First-principles data

thermal atomic layer deposition of ruthenium on the Ru(0001) surface using Ru(acac)2(CO)$_2$ followed by HI and then H$_2$, doses: 10 Pa for 2 s then 100 Pa for 10 s then 100 Pa for 10 s, with 5 s purges, acac: acetylacetonate by a mean-field microkinetic model on rev-vdW-DF2 (worse than guessing on published processes) (remark: this model missed its lab check; the model has no sink for the precursor's carbon, so any that stays limits growth; by-products leave only because the model's crowding weakens their binding; self-limited growth, with solid C favoured) => net growth per cycle of ruthenium at a deposition temperature of 200 °C 0.37 atoms/nm², net growth per cycle of ruthenium at a deposition temperature of 300 °C 0.69 atoms/nm², net growth per cycle of ruthenium at a deposition temperature of 400 °C 1.1 atoms/nm²
gaseous chd, 10 Pa in 100 Pa of N2, chd: 1,3-cyclohexadiene by unimolecular rate theory on ωB97M(2)//PBE0-D3(BJ) (remark: the same calculation in ωB97M-V missed its lab check on main-group rates; faster routes may be missing) => log₁₀ k$_{uni}$,tot (s⁻¹), upper bound for one-step decomposition at T = 100 °C -27.8, log₁₀ k$_{uni}$,tot (s⁻¹), upper bound for one-step decomposition at T = 200 °C -18.4, log₁₀ k$_{uni}$,tot (s⁻¹), upper bound for one-step decomposition at T = 300 °C -12.3, log₁₀ k$_{uni}$,tot (s⁻¹), upper bound for one-step decomposition at T = 400 °C -7.9, temperature at which the upper bound on the total single-step unimolecular decomposition rate constant reaches 0.01 s⁻¹ 610 °C
(11$\bar{2}$0) facet of α-AlF$_3$, ligand transfer F* + Si(CH3)4 → CH3* + SiF(CH3)3, which hands CH3 to a top Al atom (originally bonded to 5 F), 1.39 nm^2 surface supercell by r²SCAN+rVV10 => r(C-Al) at the TS, bond formed 2.03 Å, r(Si-F) at the TS, bond formed 2.08 Å, interatomic Si-C distance in the activated complex (bond cleaved by the reaction) 2.40 Å, interatomic F-Al distance in the activated complex (bond cleaved by the reaction) 1.75 Å, lower bound on the magnitude of the transition-state imaginary frequency 217 cm⁻¹
YRh$_3$B$_2$ [P6/mmm, No. 191], DFT-r2SCAN optimised crystal structure by r2SCAN => ρ₀λ product along a (constant mean free path approximation) 29.7 ×10⁻¹⁶ Ω m², ρ₀λ product along c (constant mean free path approximation) 5.77 ×10⁻¹⁶ Ω m², product of bulk resistivity and electron mean free path ρ$_{0λ}$ (constant λ, conductivity averaged over directions) 12.5 ×10⁻¹⁶ Ω m²